Calculated properties

crystal; space group; system; functional; remark; result
ScIn2AlN4; Cmmm; -; PBEsol; -; mean electron mass 0.16 m_e
Ga2AlN3; P31m, trigonal; -; r2SCAN; -; energy of formation -0.98 eV/atom
Zr2Ni2Ga; Cmmm, orthorhombic; -; r2SCAN; -; "density 7.531 g/cm³; mean distance to the nearest neighbour 2.532 Å; lattice constant a 3.906 Å; lattice constant b 12.80 Å; lattice constant c 3.260 Å; mean distance from the Zr site to its 13 nearest neighbours 2.950 Å"
Ba2FeO3; Immm; -; r2SCAN; doubtful; bulk modulus 88 GPa
AuAgBr6; P312, trigonal; -; PBEsol; -; volume 26.3 Å³/atom
LiZrRuSb; F-43m, cubic; -; SCAN+rVV10; -; hole mass (harmonic mean over directions) 0.627 m_e
SrZn2Y; Fm-3m, cubic; -; TPSS; -; volume 25.0 Å³/atom
Cd2Zn2SeS3; C2, monoclinic; constrained to the Mg2Zn2SeS3 lattice; HSE06; -; calculated band gap 2.53 eV
Y2NiAuC; P4/mmm, tetragonal; -; r2SCAN+rVV10; -; energy of formation -0.66 eV/atom
CaHfO3; Imma; -; PBEsol; -; "shear modulus (Hill average) 97.42 GPa; Young's modulus (Hill average) 246.4 GPa; Poisson's ratio (Hill average) 0.265; longitudinal speed of sound in a polycrystal 6.598 km/s; transverse speed of sound in a polycrystal 3.733 km/s"
Pd2AuGaSn; P3m1, trigonal; -; SCAN; -; density of states within about 0.2 eV of the Fermi level 0.373 states/eV per atom
Rb2AgBi; Cmcm, orthorhombic; -; HSE06; -; volume 40.6 Å³/atom